DFT results

crystal	case	method	remark	result
T-phase (P42/nmc) Hf0.5Zr0.5O2 (110) film with 8 layers of metal ions and vacuum on both sides	indexed on a 3.6 × 3.6 × 5.2 Å cell, Hf and Zr in alternate planes, in-plane lattice relaxed, with areas as cut, bare	r²SCAN+rVV10	not checked against measurements; the k-mesh can miss a band edge	ionisation energy (mean of both faces) 7.63 eV; electron affinity (mean of both faces) 3.62 eV; calculated band gap (counting any surface states) 4.0 eV
isolated slab with 5 metal-atom layers built from bulk ferroelectric Pca21 HfO2 in the (111) orientation	biaxially strained by -3%, positive and negative faces capped with OH⁻ and H⁺ respectively, 1 of each per 42 Å² cell, polar axis [001]	one-shot HSE06 on r²SCAN+rVV10 orbitals and geometries	this method missed its lab check; sensitive to the arrangement of H; the k-mesh can miss a band edge	ionisation energy (from the bulk band edge, polarization's positive face) 7.51 eV; ionisation energy (from the bulk band edge, polarization's negative face) 7.47 eV
isolated slab with 6 metal-atom layers built from bulk ferroelectric Pca21 ZrO2 in the (001) orientation	polar along c, F⁻ addition (positive face) paired with O-to-F exchange (negative face), 1 of each per cell, in-plane area 27 Å²	HSE06 on r²SCAN+rVV10 geometries	this method missed its lab check; the k-mesh can miss a band edge	ionisation energy (from the bulk band edge, polarization's positive face) 7.33 eV; ionisation energy (from the bulk band edge, polarization's negative face) 8.38 eV
isolated slab of 8 cation layers cleaved from bulk α-Al2O3 (corundum, R-3c) along the (0001) plane	indexed using lattice parameters 4.8, 4.8 and 13.0 Å, applied biaxial strain of -2%, nothing adsorbed	one-shot HSE06 on r²SCAN+rVV10 orbitals and geometries	this method missed its lab check; the k-mesh can miss a band edge	ionisation energy (from the bulk band edge, mean of both faces) 7.12 eV
unsupported (100) slab of rutile TiO2 (space group P42/mnm) containing 6 cation layers	2×2 lateral supercell (A = 54 Å²), top and bottom surfaces each carrying 3 HF	r²SCAN+rVV10	not checked against measurements; sensitive to the arrangement of H; the k-mesh can miss a band edge	ionisation energy (mean of both faces) 7.81 eV; electron affinity (mean of both faces) 5.34 eV; calculated band gap (counting any surface states) 2.5 eV